Calculated properties

Calculations on Fe substituting for In (site 3 of 3) in Pt3In2 (P63/mmc) (1 in 16) with PET-OMat-S (machine-learned potential) yield a ΔE_sub of 1.53 eV.
With DFT-HSE06, we obtain for a Zr atom occupying a Hf lattice site (Zr_Hf) in HfTaB₄ (#191) (substitution level 1/4) a ΔE_sub of -0.14 eV.